Calculated properties

Formula; Case; Functional; Remark; Quadrupole coupling C_Q of ¹⁷O [MHz]; Field-gradient asymmetry η
reduced-density amorphous InGaZnO4 (ρ = 4.75 g cm⁻³); "O atom (bonded to 2 In and 1 Zn; 3.38 Å from the defect) at an O vacancy holding one H (charge +1; as H on metal; the missing O was bonded to 2 Ga and 1 Zn; nearest metals Zn at 2.0 Å, Ga at 2.5 Å, Ga at 3.3 Å, In at 3.6 Å and In at 3.7 Å)"; r²SCAN; "such values missed their lab check; a learned potential made the glass; includes a lasting rearrangement of the glass"; 5.17; 0.46